Formula  Symmetry  System  Theory  Remark  Result
amorphous phase of In-Ga-Zn-O with 5:1:6 cation stoichiometry  -  Zn atom (bonded to 3 O at 1.86 to 1.93 Å), pristine, quenched model 5  LAK on r²SCAN geometries  such values missed their lab check; a learned potential made the glass  ⁶⁷Zn quadrupolar coupling constant C_Q 50.6 MHz
slab of Ge(110) whose top-layer atoms are each capped with one H  -  etch step (*Ge)(*GeH)Ge(OH)2 + HF(g) → (*Ge)GeF(OH)2 + *GeH2 (HF breaking the Ge-Ge chain bond; once the site has reacted with 1 H2O), simulation box with 1.36 nm² in-plane area  r²SCAN+rVV10  not checked against measurements  adsorption energy of the pre-reaction complex (negative if exothermic) -0.63 eV; reaction energy ΔE_r (product relative to isolated reactants) 0.20 eV; ΔE_r for the best of the sites examined (separated reactants to product) -0.11 eV
a free-standing (101) film of 3 cation layers cut from tetragonal (P42/nmc) Hf0.5Zr0.5O2  -  indexed on a 3.6 × 3.6 × 5.2 Å cell, Hf and Zr in alternate planes, in-plane lattice relaxed, with areas as cut, bare  HSE06 on r²SCAN+rVV10 geometries  not checked against measurements  surface energy (mean of both faces) 0.88 J/m2
aluminum nitride (AlN)  -  B(Al)-Va(Al) associate, charge -1, spin 1, about C1 symmetry, nucleus: Al with 4 N at 1.88 to 1.94 Å, 1.94 Å from the atom with the most spin  r²SCAN on HSE06 geometries  -  ²⁷Al nuclear quadrupole coupling constant (NQCC) 4.75 MHz; integrated spin magnetization in the atom's Voronoi volume -0.003 electrons
amorphous Ga-Zn-O with Ga:Zn = 5:1  -  Ga atom (bonded to 4 O; to 5 O without the defect; 3.84 Å from the defect) at an O vacancy (charge +2; the missing O was bonded to 3 Ga; nearest metals Ga at 2.0 Å, Ga at 2.2 Å, Ga at 2.2 Å, Ga at 3.1 Å and Ga at 3.6 Å)  r²SCAN  not checked against measurements; a learned potential made the glass; without the cell's charged background, about 0.2 eV higher per unit of positive charge; with the core hole its sign may differ  initial-state chemical shift of the Ga 1s binding energy from its mean in the defect-free film 0.52 eV; initial-state gallium 1s core-electron binding energy minus that of the same atom without the defect 0.78 eV
second transition state in the aqueous cleavage of the Hf-O bond of Hf(OH)3-OY(OH)2(H2O) (a cluster model of doped or mixed HfO2) by HF with H3O⁺  -  3 further explicit waters, etchant at 1 mol/L, its parts already together, a path on which the metal first binds the new group; at this point: H transfer  ωB97M-V/SMD//B3LYP-D4  -  Hf–O(leaving group) Wiberg bond index 0.30; net atomic charge of the hafnium centre from intrinsic atomic orbitals 1.76 e; intrinsic atomic orbital (IAO) charge of the departing oxygen -0.71 e
Ge(001) surface with a 2×1 surface unit cell and Cl termination  -  reaction P(SiH3)3(g) + Cl* → P(SiH3)2* + SiH3Cl(g) (exchange with a surface group; the two bonds swap partners) at a surface Sn atom next to Ge, slab model with a 2.56 nm² lateral cell  ωB97M-V//r²SCAN+rVV10 with a CCSD(T) cluster correction  not checked against measurements  activation barrier from the adsorbed state 0.73 eV; ΔE‡ measured from the infinitely separated reactants 0.06 eV; reverse barrier from the adsorbed products 0.98 eV; overall barrier height, largest energy difference between any state and a later, higher one, counting desorption 0.73 eV
wurtzite GaN  P63mc  Al on Ga's site next to Zn on Ga's site, charge 0, spin 1/2, about C1 symmetry, nucleus: Ga with 4 N at 1.95 Å, 5.04 Å from the atom with the most spin  PBEsol on HSE06 geometries  the isotropic part lacks core polarization  ⁶⁹Ga isotropic hyperfine coupling -12.6 MHz; anisotropic part (A∥ − a_iso)/2 of the ⁶⁹Ga hyperfine interaction 2.97 MHz
amorphous GeSe2  -  one Kr atom, at one cell's bottleneck, centred 2.55 Å from the nearest atom of the undisturbed glass, closest contact Kr to Se 3.06 Å  transition-state theory on r²SCAN+rVV10  not checked against measurements; a learned potential made the glass; uncertain by an order of magnitude or more; a real film may be far more permeable  log_10 of the 25 °C dilute-gas permeability through that cell, expressed in mol s⁻¹ m⁻¹ Pa⁻¹ -30.7; log_10 of the 200 °C dilute-gas permeability through that cell, expressed in mol s⁻¹ m⁻¹ Pa⁻¹ -24.6; log_10 of the 400 °C dilute-gas permeability through that cell, expressed in mol s⁻¹ m⁻¹ Pa⁻¹ -21.5
amorphous GeSe network  -  reaction Ge-Se + HCl → Ge-Cl + H-Se of one molecule with one Ge-Se bond, lowest located in a site search for this bond type  r²SCAN on r²SCAN+rVV10 geometries  the same calculation in r2SCAN+rVV10 missed its lab check on reaction energies; a learned potential made the glass  energy change on reaction, starting from the free gas and the gas-free glass (negative when favoured) 0.14 eV
Ru(0001) with one hcp-bound O atom per four top-layer Ru atoms (2×2 periodicity)  -  N atom (bonded to H, C and Si; donating an H bond to O; one of 2 alike) of intact adsorbed SiH2(NHtBu)2, coverage = 0.57/nm2  RPBE ΔSCF on r²SCAN+rVV10 geometries  its lab check passed, but had no case like this; at best metastable, as a reacted form is lower  N 1s binding energy (referenced to the Fermi level, calibrated to one measured line) 397.84 eV
amorphous In-Ga-Zn oxide (In:Ga:Zn = 2:1:1)  -  O atom (neighbours Ga at 1.86 Å (which has 4 O), Ga at 1.98 Å (5 O), In at 2.19 Å (6 O)), defect-free, quenched sample 6, 1 eV broadening, energy scale calibrated to ZnO's measured peak  LAK with a full core hole on r²SCAN geometries  such values missed their lab check; a learned potential made the glass  O K-edge XANES onset energy at σ = 0.25 Mb 532.22 eV; normalized first moment of the O K-edge XAS spectrum over 528–548 eV 538.50 eV; O K-edge XAS peak position (1st of 3 peaks) 533.8 eV; O K-edge photoabsorption peak location (no. 2 of 3) 540.0 eV; hν at O K-edge XAS peak 3 of 3 546.6 eV
layered hexagonal AlN co-doped with 12.5 cat% B and 12.5 cat% Gd, held flat  -  zero stress, one Al36B6Gd6N48 special quasirandom structure (SQS)  GGA-PBEsol  the same calculation in HSE06 missed its lab check; 4f levels left out  computed energy gap (counting any defect levels) 2.12 eV
amorphous In-Zn-O with In:Zn = 2:1  -  O atom (bonded to 3 In and 1 Zn; 3.70 Å from the defect) at interstitial H (charge +1; as a hydroxyl; nearest metals Zn at 2.4 Å, In at 2.5 Å, In at 2.6 Å, In at 2.7 Å and Zn at 2.8 Å)  r²SCAN  such values missed their lab check; a learned potential made the glass  C_Q(¹⁷O) -2.16 MHz; quadrupolar asymmetry parameter η_Q 0.75
amorphous HfO2 with 6.7 F per nm²  -  surface Hf atom (bonded to 5 O and F, and to N of the adsorbate; 3.4 Å below the adsorbate-free surface's top heavy atom) beside intact adsorbed SiMe2(NMe2)2, coverage 0.84 per nm²  PBEsol ΔSCF on r²SCAN+rVV10 geometries  its lab check passed, but had no case like this; one small patch, and a learned potential made the glass; the surface is metastable, as it has a lower form; its calibration, in a metal, may not carry over; less sure for a transition metal in a compound  Hf 4f7/2 binding energy (referenced to the vacuum level of the adsorbate-free surface, calibrated to one measured line) 21.96 eV
amorphous In-Ga-Zn oxide (In:Ga:Zn = 4:1:1)  -  In atom (bonded to 6 O; to 5 O without the defect; 2.53 Å from the defect) at interstitial H (charge -1; as a hydroxyl; nearest metals In at 2.5 Å, In at 2.7 Å, In at 2.8 Å, In at 3.2 Å and In at 3.3 Å)  HSE06 on r²SCAN geometries  such values missed their lab check, which had only other elements; a learned potential made the glass; metals trap two of the electrons, and in HSE06 such forms are almost never as stable as charge +1; includes a lasting rearrangement of the glass  ¹¹⁵In NQCC (C_Q) -194 MHz
atomic H adsorbed on Si-terminated CoSi2(111) precovered with 1.3 iPr-amd per nm²  -  1.49 nm² cell, iPr-amd: N,N'-diisopropylacetamidinate  rev-vdW-DF2  -  Bader charge on the adsorbate (net) -0.41 e; ΔΦ (after minus before adsorption) -0.02 eV; highest harmonic vibrational frequency of the adsorbate 1535 cm-1
amorphous form of In2O3  -  O atom (of a hydroxyl; neighbours In at 2.32 Å (which has 6 O), In at 2.32 Å (5 O), In at 2.38 Å (5 O); H at 0.977 Å; 0.98 Å from the defect) at an O vacancy holding two H (charge +2; as one H on metal and a hydroxyl; the missing O was bonded to 4 In; nearest metals In at 2.1 Å, In at 2.1 Å, In at 2.4 Å, In at 2.6 Å and In at 3.5 Å)  HSE06 ΔSCF on r²SCAN geometries  a learned potential made the glass; without the cell's charged background, about 0.2 eV higher per unit of positive charge  O 1s core-level binding energy shift relative to the O average in the defect-free film 2.30 eV
NH-terminated TiN(111), with NH occupying all the next-layer N sites  -  band of the antisymmetric Mo-O stretch of O bonded to Mo (one mode per cell) at the reacting site after the step N-H* + MoO2Cl2 → N-MoO2Cl* + HCl, computational cell 0.9 nm² in area  r²SCAN+rVV10  an idealized termination; the product may have lower forms  mean length of the bonds involved in the stretch 1.712 Å; Cartesian force constant of the bonded pair projected onto the bond axis 43.5 eV/Å²
O_2Ge≡Si• near the interface of SiO2 on Ge(001)  -  1.1 Å into the amorphous SiO2 from interface 2, total charge 0, reaction: Si• + HCl → Si-Cl + H  RPBE  one path at one site in one model; not checked against measurements  IS energy referenced to the separated reactants, neutral dangling bond and gas-phase HCl 1.22 eV; saddle-point energy relative to the neutral dangling bond and HCl at infinite separation 1.54 eV; ΔE(∞), reactants and products each at infinite separation 0.92 eV
single Nb adatom at a close-packed step of Rh(100)  -  -  GGA-PBEsol  -  closest Rh contact distance at the base of the step 2.45 Å; Bader partial charge at the base of the step 1.14 e; magnitude of the Hirshfeld spin moment at the step's foot 0.00 Bohr magnetons
C-type yttrium oxide  -  Ca(Y)-H(i) associate, charge 0, C1 symmetry, local vibrational mode: the highest of 3, mainly a stretch of O-H  HSE06 at r²SCAN's lattice  -  harmonic vibrational wavenumber 3510 cm-1
amorphous In-Ga-O with In:Ga = 1:2  -  O atom (bonded to 3 In and 1 Ga; 3.73 Å from the defect) at an O vacancy (charge +2; the missing O was bonded to 2 In and 2 Ga; nearest metals In at 2.0 Å, Ga at 2.3 Å, Ga at 2.4 Å, In at 2.5 Å and In at 3.5 Å)  LAK on r²SCAN geometries  such values missed their lab check; a learned potential made the glass; the sign means little, as η is near 1  C_Q(¹⁷O) -1.91 MHz
amorphous phase of In-Ga-Zn-O with 2:1:3 cation stoichiometry  -  Zn atom (bonded to 4 O; 3.62 Å from the defect) at an O vacancy holding one H (charge -1; as H on metal; the missing O was bonded to 2 In and 1 Ga; nearest metals In at 1.9 Å, Ga at 1.9 Å, In at 2.4 Å, Zn at 2.6 Å and Zn at 3.3 Å)  HSE06 on r²SCAN geometries  such values missed their lab check; a learned potential made the glass; it may ionize in a larger cell; metals trap two of the electrons, and in HSE06 such forms are almost never as stable as charge +1  ⁶⁷Zn quadrupolar coupling constant C_Q 26.4 MHz